Simulation summary

[r2SCAN+rVV10] Ti(OiPr)4 adsorbed on bare GaN(10-10), 0.55 intact molecules per nm²: shortest adsorbate–surface Ti–N distance = 2.00 Å, shortest adsorbate–surface O–Ga distance = 1.89 Å, largest Ti-O bond length change upon adsorption = 0.307 Å, largest C-O bond length change upon adsorption = 0.044 Å